Simulation summary

When CH3O adsorbed on a (211) rhodium surface already carrying 1.7 acetylacetonate groups per square nanometer (1.78 nm² cell, acac: acetylacetonate) is calculated with r2SCAN+rVV10//rev-vdW-DF2 (remark: the same calculation in rev-vdW-DF2 missed its lab check on clean surfaces; the slab's lower magnetic state isn't used; the clean surface's cell may differ in width), the change in adsorption energy from the clean surface (positive if weaker) is 0.00 eV. When the reaction AlCl3* → AlCl2* + Cl* on Al-terminated RuAl(100) precovered with 13.0 F per nm² (1.07 nm² cell) is calculated with RPBE//rev-vdW-DF2 (remark: the barrier may be too high, as the path starts above the reactants' lowest state; the saddle has no imaginary mode on a rigid slab; the surface itself rearranges; the layer rearranges into a higher form than its reference, and a lower one may exist; any barrier to entering the layer is left out), the energy of the transition state relative to the gas-phase reactant is 0.39 eV. We ran rev-vdW-DF2 on the band of the bend of OH bonded to Si (mixed with the rock of CH3 bonded to C; rock of CH3 bonded to N; the highest in wavenumber of 3 such; 2 modes per cell) at the reacting site before the step (O)2Hf(NEtMe)2* + H2O → (O)2Hf(NEtMe)(OH)* + HNEtMe (earlier: Hf(NEtMe)4 binds at O-H and loses NEtMe as HNEtMe, then the grafted group loses NEtMe as HNEtMe to another O-H) on a-SiO2 surface at a coverage of 4.1 OH/nm² (lateral cell size 1.5 nm²) (remark: such values missed their lab check in r2SCAN+rVV10; one small patch, and a learned potential made the glass) and found that its harmonic wavenumber (intensity-weighted mean) is 1058 cm-1. When the reaction in which peracetic acid oxidizes the Ge–Si bond of the SiGe model cluster Ge(SiH3)(OH)F–SiH3 in water (3 extra explicit H2O, [etchant] = 1 M, multistep oxidation pathway) is calculated with PBE0-D3(BJ)/SMD//B3LYP-D4 (remark: this method missed its lab check; ωB97M-V's barriers for Ge and SiGe are far above those from measured etch rates), the Gibbs energy barrier at 25 °C (largest rise from the reactants or any minimum reached first) is 64.9 kJ/mol and the log10 of the Eyring rate per bond in s⁻¹ (25 °C, 1 mol/L of etchant) is 1.4. When bulk ZnTe (F-43m) in which In substitutes for 6.25% of the Zn (N_In = 1.1×10²¹ cm⁻³) (regular array of uncharged dopant atoms, r2SCAN+rVV10-optimized cell of the undoped host, spin-orbit effects omitted) is calculated with LAK on r2SCAN geometries (remark: not checked against measurements; its carriers are neither clearly free nor bound), the shift of the valence band edge on doping (aligned at the host's cores) is 0.010 eV, the spectral weight kept by the valence band edge is 98 %, the share of the valence band edge on In is 0.8 % and the spin splitting of the valence band edge (minority minus majority) is 0.022 eV. We ran DFT (r2SCAN) on interstitial F at the coincidence interface of tetragonal MoSi2(110) with TiN(001) (ground-state interstitial site, one solute per 1.06 nm² of interface, 6:12 surface-cell match, rotation angle 1.7°, TiN under 2.7% and -3.8% in-plane strain) (remark: not checked against measurements; an idealized interface, with no sites tried inside the TiN) and found that its segregation energy from an interstitial site in bulk MoSi2 (negative if bound) is -4.02 eV. When the gas-phase dissociative electron attachment e⁻ + V(vinyl)4 → V(vinyl)3⁻ (rearranged) + C2H3 is calculated with PBE0-D3(BJ)//ωB97X-D3(BJ) (remark: not checked against measurements), the thermochemical threshold energy at 0 K is 0.98 eV. We ran a mean-field microkinetic model on rev-vdW-DF2 (worse than guessing on published processes) on thermal ALD of NiAl on Al-terminated NiAl(100) from Ni(CH2CHCH2)Cp, then Al(N(CH3)2)3, then H2 (doses: 10 Pa for 2 s then 100 Pa for 10 s then 100 Pa for 10 s, with 5 s purges) (remark: this model missed its lab check; growth from the precursor alone may be false; the precursor already loosens a ligand as it lands; the model has no sink for the precursor's carbon, so any that stays limits growth; no growth of NiAl, with solid C favoured; that may be false, as this functional puts deposition too far uphill; the co-reactant alone keeps depositing its own metal) and found that its net Al growth per cycle (200 °C) is 0.00 atoms/nm² and its net Ni growth per cycle (200 °C) is 0.0080 atoms/nm².